We ran r²SCAN on ordered Hg0.25Cd0.75O (Cmmm, No. 65) and found that its B_0 is 118 GPa.
We ran HSE06+D3 on ScInSe2 (R-3m) and found that its enthalpy of formation is -1.36 eV atom⁻¹.
When La6CrO12 (R-3, No. 148) is calculated with r²SCAN, the net magnetization is 0.00 Bohr magnetons per atom.
We ran r²SCAN on a Ba3IF5(001) slab (P4/nmm, No. 129) and found that its surface energy is 0.04 J/m².
We ran r²SCAN on a rutile germanium(IV) oxide(100) slab and found that its surface energy is 1.19 J/m².
We ran r²SCAN on an Ir10Be3Ga7(100) slab (P4mm, No. 99) and found that its surface energy is 1.94 J/m².
We ran r2SCAN+U on Bi17W3O34 (P1) and found that its first-step weight loss due to O2 release is 5.5 %.
When Y2Ni3Ga (R-3m, No. 166) is calculated with r²SCAN, the B_0 is 116 GPa.
We ran the study of doping limits (r2SCAN+rVV10, against HSE06's band edges) on Na6SeS5 (P-62m, No. 189) and found that its upper limit of the Fermi level under n-type doping, measured down from the CBM is 0.48 eV and its p-type dopability limit above the valence band edge is -0.56 eV.
We ran HSE06 on CsSb4O6I (P6/mmm) and found that its computed min. direct gap is 3.78 eV and its computed energy gap including spin-orbit interaction is 3.24 eV.
When the (103) surface of Cu2S (P43212) is calculated with r²SCAN, the surface energy is 0.46 J/m².
When MgAl15Hf7AsO40 (Pm, No. 6) is calculated with r2SCAN0, the net magnetization is 0.00 Bohr magnetons per atom.